Crystal & Symmetry & System & Method & Remark & Change in relaxed work of separation per Ag atom (bulk-to-surface segregation energy, negative if embrittling) [eV] & Relative change in relaxed cleavage energy compared with the pristine crystal [%] \\
\hline
Cu (copper) & Fm$\bar{3}$m, #225 & cleavage through a sheet of Ag on Cu sites in the (111) plane, silver sheet concentration 18.09/nm², equivalent to 1 in each primitive planar cell, neutral supercell, split at an interlayer distance of 2.06 Å & PBEsol on rescaled r2SCAN geometries & the same calculation in r2SCAN missed its lab check & -0.34 & -29.9 \\